1. O-covered TiN(111) (1 ML O in the sites the next N layer would occupy), 1/3 of the O carrying H, reaction C5H13O2Si* + H* → C3H8 + C2H6O2Si* at a full inhibitor layer of trimethoxy(propyl)silane (bound by Si(nPr)(OMe)3 + H* → SiC5H13O2* + CH4O; 1.8 per nm²), 1.62 nm² surface unit cell: optB88-vdW//r2SCAN+rVV10 (remark: r2SCAN+rVV10 missed its lab check on layers' densities and losses) reaction energy ΔE, products fully separated 0.64 eV